Simulation summary

isolated Co⁰–Re⁰ atom pair, lowest electronic state found, spin-unrestricted by scalar-relativistic MP2 (remark: less sure, as one determinant describes the pair poorly; unlike r2SCAN's) → net number of unpaired spins (1.6 Å apart) 2, net number of unpaired spins (2 Å apart) 8
isolated P⁰–Ga⁰ atom pair, lowest electronic state found, spin-unrestricted by scalar-relativistic MP2 (remark: unlike r2SCAN's) → net number of unpaired spins (1.8 Å apart) 0.00
isolated Na⁰–Rb⁰ atom pair, lowest electronic state found, spin-unrestricted by scalar-relativistic r²SCAN → net number of unpaired spins (1.1 Å apart) 0.00, net number of unpaired spins (1.2 Å apart) 0.00, net number of unpaired spins (1.3 Å apart) 0.00, net number of unpaired spins (1.4 Å apart) 0.00, net number of unpaired spins (1.5 Å apart) 0.00, net number of unpaired spins (1.6 Å apart) 0.00
isolated Nb⁰–La⁰ atom pair, lowest electronic state found, spin-unrestricted by scalar-relativistic r²SCAN (remark: spin-contaminated, so the true ground state's may differ) → net number of unpaired spins (1.4 Å apart) 0.00, net number of unpaired spins (1.5 Å apart) 0.00, net number of unpaired spins (1.6 Å apart) 0.00, net number of unpaired spins (1.8 Å apart) 0.00, net number of unpaired spins (2 Å apart) 0.00, net number of unpaired spins (2.2 Å apart) 2
isolated Be⁰–Ga⁰ atom pair, lowest electronic state found, spin-unrestricted by scalar-relativistic Hartree-Fock (remark: unlike r2SCAN's) → net number of unpaired spins (0.6 Å apart) 3
isolated K⁰–Sn⁰ atom pair, lowest electronic state found, spin-unrestricted by scalar-relativistic PBE0 (remark: unlike r2SCAN's) → net number of unpaired spins (0.9 Å apart) 1
isolated Ru⁰–Ag⁰ atom pair, lowest electronic state found, spin-unrestricted by scalar-relativistic CCSD(T) (remark: unlike r2SCAN's) → net number of unpaired spins (1.5 Å apart) 1, net number of unpaired spins (1.6 Å apart) 1
isolated Ag⁰–Pt⁰ atom pair, lowest electronic state found, spin-unrestricted by scalar-relativistic r²SCAN → net number of unpaired spins (1.1 Å apart) 5, net number of unpaired spins (1.4 Å apart) 1, net number of unpaired spins (1.5 Å apart) 1, net number of unpaired spins (1.6 Å apart) 1, net number of unpaired spins (1.8 Å apart) 1, net number of unpaired spins (2 Å apart) 1